First-principles data

With r2SCAN, we obtain for a Zn atom (bonded to 4 O; 3.58 Å from the defect) (the lower in coupling of 2 such) at interstitial H (charge +1; as a hydroxyl; nearest metals Ga at 2.3 Å, Zn at 2.6 Å, Zn at 2.9 Å, Zn at 3.6 Å and Zn at 3.6 Å) in a-InGaZnO₄ at a low density of 5.53 g/cm³ (remark: such values missed their lab check; a learned potential made the glass; includes a lasting rearrangement of the glass) a quadrupole coupling C_Q of ⁶⁷Zn of -17.3 MHz and a field-gradient asymmetry η of 0.41.